Computed values

Sc4InS2 [Cmcm, orthorhombic] by r2SCAN → lattice constant a 3.685 Å, lattice constant b 12.37 Å, lattice constant c 12.65 Å
CaIn2Ga2 [I4/mmm, tetragonal] by r2SCAN → lattice constant a 4.589 Å, lattice constant c 11.24 Å, density 5.738 g/cm³, mean distance to the nearest neighbour 2.782 Å, shortest distance between two atoms 2.426 Å
Nb3W3Mo [Cm], Cr substituting for W (site 1 of 3), 1 in 12 by r2SCAN → lattice constant a 4.532 Å, lattice constant b 3.201 Å, lattice constant c 16.07 Å, mean distance from the doped site to its 14 nearest neighbours 2.930 Å, change in volume per atom -0.833 %
C40 TaGe2 by r2SCAN → lattice constant a 4.971 Å, lattice constant c 6.741 Å, density 11.26 g/cm³, mean distance to the nearest neighbour 2.659 Å, shortest distance between two atoms 2.652 Å; vs observed: a = 4.96, c = 6.75 Å (C40), density = 11.28 g/cm³ (CrSi2 type, pycnometric)
Ga7AlP7As [Cm, monoclinic], Ge_P defect (site 1 of 7), substitution level 1/14 by r2SCAN → lattice constant a 25.62 Å, lattice constant b 3.890 Å, lattice constant c 6.688 Å, mean distance from the doped site to its 4 nearest neighbours 2.422 Å, change in volume per atom 0.833 %
InAl3P4 [Pc, monoclinic] by HSE06 → lattice constant a 7.558 Å, lattice constant b 6.820 Å, lattice constant c 7.567 Å
Ta4AlSi [I422, tetragonal] by r2SCAN → lattice constant a 6.252 Å, lattice constant c 5.069 Å, density 13.05 g/cm³, mean distance to the nearest neighbour 2.624 Å, shortest distance between two atoms 2.535 Å
spinel CuInSnS4 [Imma, orthorhombic] by r2SCAN → lattice constant a 7.431 Å, lattice constant b 7.468 Å, lattice constant c 10.51 Å
Fe3ZnAl4 [P4/mmm, tetragonal], Hg_Zn defect, substitution level 1/4 by r2SCAN (remark: doubtful) → lattice constant a 4.054 Å, lattice constant c 6.349 Å, mean distance from the doped site to its 14 nearest neighbours 2.857 Å, change in volume per atom 1.819 %
D022 NbAl3, Fe_Al defect (site 2 of 2), substitution level 1/27 by r2SCAN → lattice constant a 3.828 Å, lattice constant c 8.588 Å, mean distance from the doped site to its 12 nearest neighbours 2.781 Å, change in volume per atom -0.174 %
Y5Ru2O12 [C2/m, monoclinic] by HSE06 → lattice constant a 12.27 Å, lattice constant b 5.762 Å, lattice constant c 7.317 Å
PdAu4In, (100) surface slab, ca. 9 Å thick, in the ordered crystal's own setting by PBEsol → lattice constant a 4.125 Å, lattice constant b 5.707 Å, mean distance to the nearest neighbour 2.787 Å, height between the outermost atoms 7.011 Å